First-principles data

We ran r2SCAN ΔSCF on r2SCAN+rVV10 geometries on a surface Ga atom (bonded to 3 N, and to F of the adsorbate; 0.1 Å below the adsorbate-free surface's top heavy atom; Ga-N 1.83 to 1.93 Å, Ga-adsorbate F 1.98 Å) beside intact adsorbed WF6 on bare GaN(10-10) (coverage 1.01 per nm²) (remark: its lab check passed, but had no case like this; partly dissociated, with a bond stretched by over 18%) and found that its binding energy offset of the gallium 2p3/2 photoemission peak from the substrate's own peak is 0.52 eV, its initial-state contribution to the Ga 2p3/2 core-level shift relative to the substrate peak is 0.22 eV and its final-state contribution to the Ga 2p3/2 core-level shift relative to the substrate peak is 0.30 eV.